Calculated properties

Crystal, Case, Theory, Remark, Result
"unsupported w-AlN(0001) film (P6_3mc, 7 cation layers)", "2×2 cell of 33 Å², terminated by 3 OH⁻ (positive face) and 3 H⁺ (negative face), with 1 Al replaced by La in the surface cation layer at the negative face", PBEsol on r2SCAN+rVV10 geometries, not checked against measurements; includes a lasting rearrangement of the host, solution energy (taking up rock-salt LaN and giving off wurtzite AlN) 1.462 eV per La
"substrate-free HfO2 film 6 cation layers thick, cut parallel to the (-111) plane of the monoclinic P21/c crystal", "with 2 H2O taken up on each face, doped with 1 La for Hf and 1 interstitial H per 44 Å² cell, dopants in the middle layers", r2SCAN+rVV10, not checked against measurements, "solution energy E_sol referenced to h-La2O3, H2O and m-HfO2 0.978 eV per La"
"free-standing (101)-oriented anatase TiO2 film (I41/amd, 6 cation layers thick)", "2×1 cell, bare faces, 2 lanthanum in place of titanium and 1 oxygen vacancy per 39 Å² cell, dopants in the middle layers", r2SCAN on r2SCAN+rVV10 geometries, not checked against measurements, solution energy (taking up hexagonal La2O3 and giving off rutile TiO2) 0.443 eV per La; magnitude of the change in the vacuum-level step ΔE_vac due to doping 0.58 eV
"substrate-free ZrO2 film 6 cation layers thick, cut parallel to the (001) plane of the monoclinic P21/c crystal", "2×1, bare, 1 La for Zr and 1 interstitial H per cell (54 Å²), dopants in the middle layers of the film", one-shot HSE06 on r2SCAN+rVV10 orbitals and geometries, not checked against measurements, "solution energy E_sol referenced to h-La2O3, H2O and m-ZrO2 0.364 eV per La"
substrate-free alpha-Al2O3 film (R-3c corundum) with (0001) orientation and 7 layers of cations, "p(2×2), bare surfaces, 1 La_Al per 78 Å² cell in the top cation layer, hkl on a = 4.8, b = 4.8, c = 13.0 Å", LDA on r2SCAN+rVV10 geometries, not checked against measurements, "solution energy (taking up hexagonal La2O3 and giving off corundum) -0.303 eV per La; vacuum-level step change ΔΔE_vac (doped minus undoped, dopant side minus opposite side) -1.35 eV"
a free-standing (110) film of 6 cation layers cut from rutile (P42/mnm) GeO2, "2×1 cell, bare, doped with 2 La for Ge and 1 O vacancy per 36 Å² cell, dopants in the outermost cation layer", one-shot HSE06 on r2SCAN+rVV10 orbitals and geometries, not checked against measurements, solution energy (taking up hexagonal La2O3 and giving off rutile GeO2) -0.512 eV per La
free-standing (001) slab of polar orthorhombic (Pca21) Hf0.5Zr0.5O2 with 6 cation layers, "polarization along c, alternating Hf and Zr planes, 1×2 surface cell, 2 × (OH⁻ on +P, H⁺ on −P), 2 La on Hf sites and 1 O vacancy per 53 Å² cell, dopants mid-film", one-shot HSE06 on r2SCAN+rVV10 orbitals and geometries, not checked against measurements; includes a rearrangement of a face, "solution energy (hexagonal La2O3 consumed, monoclinic HfO2 formed) 0.061 eV per La"